Calculated properties

Within r²SCAN with HSE06 band edges, ordered ZnTe0.5S0.5 (space group Cm) is found to have a p type limit above valence band of -0.57 eV and a n type limit below conduction band of 0.12 eV.

Sb4Se3S3 (space group Pmc21) was studied in r²SCAN+rVV10 with HSE06 band edges, where its p type limit above valence band equals 0.25 eV and its n type limit below conduction band equals 0.31 eV.

Nb2Ir2GaSb (space group I-42d) was studied in r²SCAN with HSE06 band edges, where its p type limit above valence band equals 0.34 eV and its n type limit below conduction band equals -0.13 eV.

La2NBr2F (space group Ibam) was studied in r²SCAN with HSE06 band edges, where its p type limit above valence band equals 1.62 eV and its n type limit below conduction band equals -0.13 eV.

CaBi2O4 (space group C2/c) was studied in r²SCAN with HSE06 band edges, where its p type limit above valence band equals 1.40 eV and its n type limit below conduction band equals 0.51 eV.

Within r²SCAN with HSE06 band edges, La3MgAlS7 (space group P63) is found to have a p type limit above valence band of 0.69 eV and a n type limit below conduction band of 0.69 eV.

Bi(BF4)3 (space group P63/m) was studied in r²SCAN with HSE06 band edges (remark: only lower bounds), where its p type limit above valence band equals 1.03 eV.

Within r²SCAN with HSE06 band edges, PKU-5 (Al4B6O15) (remark: only lower bounds) is found to have a p type limit above valence band of 0.56 eV and a n type limit below conduction band of 1.84 eV.

stannite Cu2ZnGeS4 was studied in r²SCAN with HSE06 band edges, where its p type limit above valence band equals 0.20 eV and its n type limit below conduction band equals 0.79 eV.

Within r²SCAN with HSE06 band edges, HfSnO4 (space group Cmmm) is found to have a p type limit above valence band of 0.64 eV and a n type limit below conduction band of -0.37 eV.

Within r²SCAN with HSE06 band edges, ErBi2O4Cl (space group P4/mmm) is found to have a p type limit above valence band of 0.85 eV and a n type limit below conduction band of -0.73 eV.

BaMg2P2 (space group P-3m1) was studied in r²SCAN+rVV10 with HSE06 band edges, where its p type limit above valence band equals 0.21 eV and its n type limit below conduction band equals -0.88 eV.

Within r²SCAN with HSE06 band edges, hexagonal CrSi2 is found to have a p type limit above valence band of -1.05 eV and a n type limit below conduction band of 0.58 eV.

Within r²SCAN with HSE06 band edges, BaSb2B2O7 (space group R32) is found to have a p type limit above valence band of 1.67 eV and a n type limit below conduction band of 0.03 eV.

Ba4O3 (space group P-43m) was studied in r²SCAN+rVV10 with HSE06 band edges, where its p type limit above valence band equals -0.03 eV and its n type limit below conduction band equals 0.07 eV.

Within r²SCAN with HSE06 band edges, MgB2C2 (space group Cmce) is found to have a p type limit above valence band of 0.47 eV and a n type limit below conduction band of -0.31 eV.